Na₂InSbS₄ (R-3m) was studied in DFT (r2SCAN), where its mass per unit volume equals 3.89 g cm⁻³ and its E_hull (compound itself excluded from the hull) equals 36 meV atom⁻¹. Within r²SCAN+rVV10, Lu2SnTe4 (Pnma) is found to have a mass per unit volume of 7.26 g cm⁻³, an E_hull (compound itself excluded from the hull) of 39 meV atom⁻¹ and a cohesive energy of 4.39 eV atom⁻¹. NaLi₄Pt₂Bi₂ (P3m1) was studied in DFT (r2SCAN), where its total magnetic moment per atom equals 0.00 μB per atom. Sc₂MgGaSi (Pmc2₁) was studied in DFT (r2SCAN), where its volume per atom equals 19.2 A^3/atom.